Simulation summary

With r2SCAN+rVV10, we obtain for Tl$_4$AlBr$_3$Cl$_4$(21$\bar{3}$0) surface (P6$_3$) a surface formation energy of 0.17 J/m².
Calculations on KCa$_2$LaFe$_2$O$_6$(TeO$_3$) (P2$_1$) with r2SCAN yield a B$_0$ of 47 GPa.
Calculations on aluminum orthovanadate (Cmcm) with r2SCAN+rVV10 yield a density of 3.69 g cm⁻³, an energy above the lowest-energy combination of other phases of 11 meV/atom and an energy of cohesion of 6.22 eV/atom.
Calculations on SrLa2UO7 (Cmcm) with PBE0 yield a computed band gap of 3.85 eV.
With r2SCAN, we obtain for cupric sulfide (R$\bar{3}$m) a net spin moment of 0.00 μ_B/atom.
Calculations on TlErTe$_2$ (R$\bar{3}$m) with r2SCAN+rVV10 (remark: 4f moments left out) yield a net spin moment of 0.00 μ_B/atom.
With r2SCAN+rVV10, we obtain for Pd$_2$Ag$_4$Sn (Cmmm) a net spin moment of 0.00 μ_B/atom.
Calculations on TiMo$_2$As$_2$S$_2$ (P6$_3$/mmc) with r2SCAN yield a density of 6.08 g cm⁻³, an energy above the lowest-energy combination of other phases of 109 meV/atom, an energy of cohesion of 4.69 eV/atom and a total density of states (TDOS) at E$_F$ of 0.20 per eV per atom.
With r2SCAN, we obtain for TaW$_2$B$_2$(100) surface (P4/mbm) an electron work function of 4.67 eV.
Calculations on Ti4Cu2O (Fd-3m) with r2SCAN yield a ΔE$_f$ of -0.97 eV/atom.
Calculations on Zr$_2$Nb$_2$Mn$_3$Fe$_3$Si$_2$(10$\bar{1}$2) surface (P$\bar{6}$m2) with r2SCAN yield a surface formation energy of 2.35 J/m².
Calculations on Si$_3$As$_2$H$_6$ (I2$_1$3) with r2SCAN yield a volume of 24.5 A^3/atom.
With r2SCAN, we obtain for NiAlSi (F$\bar{4}$3m) a shear elastic modulus of 70 GPa and a Young's modulus of 181 GPa.
With the study of a defect (r2SCAN, against HSE06's band edges), we obtain for Al on Hf's site in Hf2NbO2N3 (Cmcm) a formation energy of the defect with the Fermi level at mid-gap, under growth conditions that favour it of 2.09 eV.
With r2SCAN, we obtain for Fe2Pd (Fd-3m) a B$_0$ of 173 GPa.
Calculations on Ca$_2$AlTaO$_6$ (P2$_1$/c) with HSE06 yield a computed minimum direct band gap of 5.97 eV.